Computed values

[ωB97X-D3(BJ)] transition state of the gas-phase oxidative addition Ru(chd)(CO)2 + PH3 → RuH(PH2)(chd)(CO)2, singlet path, step 2 of 2; chd: 1,3-cyclohexadiene: P–H distance (bond broken in the reaction) = 2.05 Å, Mayer bond order of the P–H bond broken in the reaction = 0.24, ruthenium–phosphorus distance for the bond that the reaction forms = 2.45 Å, Mayer bond order of the Ru–P bond formed in the reaction = 0.80, ruthenium–hydrogen distance for the bond that the reaction forms = 1.61 Å, Mayer bond order of the Ru–H bond formed in the reaction = 0.64
[ωB97X-D3(BJ)] gas-phase oxidative addition Ru(PhEt) + PH3 → RuH(PhEt)(PH2), PhEt: ethylbenzene: r(P-H) for the reacting bond of reactant 2 = 1.42 Å, Mayer bond index for the P-H bond that reacts in the second reactant = 0.98, Hirshfeld charge on P in the second reactant = 0.02 e